Calculated properties

Formula  Symmetry  Case  Theory  Result  measured
NbXeIBr4  P-1  no spin  r²SCAN+rVV10  volume 36.3 Å³/atom  -
YThTeBr₅  Pm, #6  -  rev-vdW-DF2  density 5.78 g/cm³  -
NaCl-type lanthanum phosphide  -  -  HSEsol  density 5.20 g/cm³; energy above competing phases -213 meV/atom  density = 5.22 g/cm³
K₂CoMnO₄  I-4, #82  -  r²SCAN  largest atomic moment 2.81 μB; magnetisation 0.00 T; size of the spin polarisation at Fermi level 100 %  -